Computed values

Co2ErSi2 in I4/mmm, tetragonal, (101) slab, Co termination above Si
functional: DFT-r2SCAN
vacuum work function: 4.8 eV

Ag2O2F3 in P-1, triclinic, (001) slab, O termination above O
functional: DFT-r2SCAN
vacuum work function: 6.2 eV

Al5Fe6Nb in Immm, orthorhombic, (011) slab, Fe termination above Al, Fe and Nb
functional: DFT-r2SCAN
vacuum work function: 4.3 eV

CaPd5P2 in Immm, (011) surface, ending in half a plane of Ca over Pd
functional: DFT-r2SCAN
vacuum work function: 3.7 eV

Ti6Si2B in P-62m, (11-20) surface, ending in Ti over 2 Ti
functional: DFT-r2SCAN
vacuum work function: 3.9 eV

Tm2Al3Si2 in C2/m, (11-2) surface, ending in Si over Tm2Al3
functional: DFT-r2SCAN
vacuum work function: 3.9 eV

beta-PaH3 in Pm-3n, (210) surface, ending in 2 H over H
functional: DFT-r2SCAN
vacuum work function: 2.9 eV

Sn3BiSe6 in P21/m, monoclinic, (100) slab, Sn termination above Se and SnSe
functional: r²SCAN+rVV10
vacuum work function: 4.9 eV

Hf4ZrC4 in I4/m, (101) surface, ending in Hf over C and Hf
functional: DFT-r2SCAN
vacuum work function: 3.1 eV

Al7C3N3 in P63mc, hexagonal, (10-11) slab, C termination above Al and AlC
functional: DFT-r2SCAN
vacuum work function: 4.4 eV

Al4AuPdCa2 in Amm2, orthorhombic, (100) slab, a half-occupied layer of Al termination above Al and CaPd
functional: DFT-r2SCAN
vacuum work function: 3.9 eV

Zr21S8 in I4/m, tetragonal, (110) slab, S termination above Zr
functional: DFT-r2SCAN
vacuum work function: 3.9 eV

chalcopyrite AlGaN2, (101) slab, a half-occupied layer of N termination above Ga
functional: DFT-r2SCAN
vacuum work function: 5.8 eV

NiVGe in Pnma, orthorhombic, (210) slab, Ge termination above V
functional: DFT-r2SCAN
vacuum work function: 4.8 eV

MnCo2Ge in Fm-3m, cubic, (111) slab, a half-occupied layer of Mn termination above Co
functional: DFT-r2SCAN
vacuum work function: 3.9 eV

PtBaP in P213, cubic, (111) slab, a half-occupied layer of Ba termination above Pt
functional: DFT-r2SCAN
vacuum work function: 3.1 eV